Computed values

Formula & Space group & Method & Result \\
\hline
Nb₅Ir & #65 & DFT (r2SCAN) & worst-axis resistivity scaling figure of merit ρ0 × λ 9.58 ×10⁻¹⁶ Ω m² \\
Ca4CoO6 & R-3c & r²SCAN+U & splitting between the top valence band and the next same-spin band 0.03 eV \\